Computed values

Compound & Case & Method & Remark & Result \\
\hline
a free-standing (010) film of 6 cation layers cut from polar orthorhombic (Pca21) ZrO2 & polar axis c, with 2 H2O taken up on each face per 27 Å² cell & r2SCAN+rVV10 & the same calculation in HSE06 missed its lab check; sensitive to the arrangement of H; the k-mesh can miss a band edge & ionization energy from the bulk VBM averaged over both surfaces 7.20 eV \\
unsupported 5-cation-layer Hf0.5Zr0.5O2 (111) slab cleaved from the monoclinic P21/c phase & alternate-plane Hf/Zr ordering, ε_biaxial = +1.5%, bare surfaces & r2SCAN+rVV10 & not checked against measurements; the k-mesh can miss a band edge & mean IE of the two faces 7.03 eV; electron affinity referenced to the mean vacuum level of the two surfaces 2.80 eV; calculated band gap E_g (counting any surface states) 4.23 eV \\
substrate-free HfO2 film 6 cation layers thick, cut parallel to the (001) plane of the tetragonal P42/nmc crystal & indexing cell: 3.6 × 3.6 × 5.2 Å, surface substitution: 3 O by 2 N, substitutions per face: 1 per 25 Å² cell & HSE06 on r2SCAN+rVV10 geometries & not checked against measurements; the film left that phase as it relaxed, and what it became depends on the search; the k-mesh can miss a band edge & mean IE of the two faces 7.65 eV; electron affinity referenced to the mean vacuum level of the two surfaces 3.09 eV; calculated band gap E_g (counting any surface states) 4.56 eV \\